Calculated properties

CH3NHCH2CH2 on Ni(111) by rev-vdW-DF2 -> q_Bader(ads) -0.09 e, adsorption-induced work function change at a coverage of one adsorbate per 0.85 nm² -1.22 eV, wavenumber of the stiffest harmonic adsorbate mode 3295 cm^-1